B2NP (space group R3m), (11-20) surface, 5.8 Å film
functional: PBEsol
surface energy per unit area: 0.22 J m⁻²

TiGeSi (space group Fdd2), (010) surface, 6.4 Å film
functional: LDA
density of electronic states g(E) within roughly 0.2 eV on either side of the Fermi level: 0.994 states/eV per atom

ordered Hf0.5Ti0.5O2 (space group Cm, monoclinic), N on the O site (next to 1 Hf and 2 Ti), 4.17% N-doped
functional: vdW-DF2
calculated width of the largest electronic gap close to EF: 1.683 eV
calculated E_gap (HOMO-LUMO): 0.722 eV
observed: Hf0.5Ti0.5O2 (orthorhombic, Pbcn): optical gap 3.42 eV (film, annealed, indirect allowed transition, XPS Hf:Ti 0.38:0.62, optical absorption)

ordered In0.75Ga0.25Se (space group P3m1, trigonal)
functional: vdW-DF2
calculated Eg: 0.25 eV